Calculations on Pb substituting for Zn in NaZnAs in P4/nmm (1 in 8) with LDA yield a net spin moment of the cell of 0.000 μB and a largest spin moment on one atom of 0.000 μB.
Calculations on In substituting for Cd (site 3 of 6) in Cd6Se5Te in P3m1 (1 in 18) with r2SCAN+D3(BJ)-ATM (remark: doubtful: the moment doesn't fit the electron count, so bands are partly filled on this k-mesh) yield a net spin moment of the cell of 0.563 μB and a largest spin moment on one atom of 0.104 μB.
Calculations on the Bi_Sn defect in SnCdO3 in R32, #155 (1-in-6 replacement) with r2SCAN (remark: doubtful) yield a net spin moment of the cell of 0.125 μB and a largest spin moment on one atom of 0.021 μB.
Calculations on the N_C defect (site 3 of 5) in ordered Sn0.2Si0.8C in R3m, #160 (20% N doping) with PBE+D2 (remark: doubtful) yield a net spin moment of the cell of 0.232 μB and a largest spin moment on one atom of 0.028 μB.
Calculations on the Ag_Zn defect in ordered Hg0.5Zn0.5Se0.5Te0.5 in R3m, #160 (1-in-7 replacement) with HSE06 (remark: doubtful) yield a net spin moment of the cell of 3 μB.
Calculations on the Ga_Hf defect (site 1 of 2) in HfSeS in P3m1, #156 (1-in-8 replacement) with PBE (remark: doubtful) yield a net spin moment of the cell of 0.429 μB and a largest spin moment on one atom of 0.096 μB.
Calculations on the P_O defect (site 1 of 3) in ordered Ge0.25Si0.75O2 in Cmmm, #65 (1-in-16 replacement) with mBJ yield a net spin moment of the cell of 1 μB and a largest spin moment on one atom of 0.529 μB.
With PBE, we obtain for the P_O defect (3-fold site) in Mg2C2O3Se3 in C2, #5 (1-in-9 replacement) a net spin moment of the cell of 1 μB and a largest spin moment on one atom of 0.253 μB.
Calculations on Sb substituting for Se in MoSSe in P-6m2 (1 in 8) with HSE06 (remark: doubtful) yield a net spin moment of the cell of 0.000 μB and a largest spin moment on one atom of 0.000 μB.
With HSE03, we obtain for the N_O defect in ZnO (12.5% N doping) (remark: doubtful) a net spin moment of the cell of 1 μB.
Calculations on the neutral V_Si defect (site 3 of 3) in ZrSi5C6 in R3, #146 (calculated in a cell of 24 atoms) with revPBE (remark: doubtful) yield a net spin moment of the cell of 1.907 μB.
With PBE, we obtain for Fe substituting for Ge in a sheet of MgGeBr6 (1 in 4) a net spin moment of the cell of 2 μB and a largest spin moment on one atom of 1.897 μB.